Computed values

SiC [P3m1] / r²SCAN (remark: doubtful: it includes the strain energy of another functional's geometry) / energy relative to the P63mc phase 0.98 meV per atom